PET-MAD-S 1.6 (machine-learned potential) gives δ-SnAu (+2% uniaxial strain parallel to [11-20]) (remark: without LO-TO splitting) a highest zone-center phonon frequency of 160 cm⁻¹.
r²SCAN predicts that Co3Hf3GeSi2 (P-62m, hexagonal) (remark: doubtful) has a net magnetic moment of 0.17 μB per atom.
GGA-PBE gives ZrCoH3 (Cmcm) a density of states within about 0.2 eV of the Fermi level of 0.378 states/eV per atom, a spin polarisation near the Fermi level of 4.54 % and a largest spin moment on one atom of 0.617 μB.
PET-OMat-S (machine-learned potential) predicts that NbSSe (P-3m1, trigonal) (P-3m1-type order, 15% pairs of dissimilar atoms) (remark: doubtful: it includes the strain energy of another functional's geometry) has an energy relative to the P-6m2 order with 30% unlike pairs of 1.543 meV/atom.
SevenNet-l3i5 (machine-learned potential) predicts that TiMg2GeO6 (R3, rhombohedral) has a shear modulus (Hill average) of 79.64 GPa, a Young's modulus (Hill average) of 205.8 GPa, an elastic constant C11 of 310.4 GPa, an elastic constant C12 of 140.0 GPa, an elastic constant C13 of 85.86 GPa and an elastic constant C33 of 258.1 GPa.
MACE-MPA-0 (machine-learned potential) gives NiCo2Fe3 (Cmmm, orthorhombic) (-0.5% uniaxial strain parallel to [010]) (remark: doubtful: it relaxed to a cell whose proportions differ from the given one's by over 8%) an energy relative to the unstrained cell of 0.180 meV/atom and a uniaxial stress, positive in tension of -0.988 GPa.
PW91 gives Al2GaYN4 (P-42m, tetragonal) a mean electron effective mass of 0.24 electron masses.
LDA predicts that EuPb3 (P4/mmm) has a net magnetic moment of 0.00 μB per atom.